DFT results

HSE06 gives Zn3WO6 (R-3) a computed band gap of 3.91 eV.
r2SCAN predicts that a (0001)-oriented surface of Re3Pt9B4 (P-62m) has a surface energy γ of 1.35 J/m².
HSE06 predicts that Tl3VO4 (Imm2) has a computed minimum direct energy gap of 3.58 eV and a computed fundamental gap including spin–orbit effects of 3.23 eV.
r2SCAN predicts that vaterite-type YBO3 (C2/c) has a self-trapping energy EST of a hole of 0.71 eV and a self-trapped hole level depth of 2.12 eV.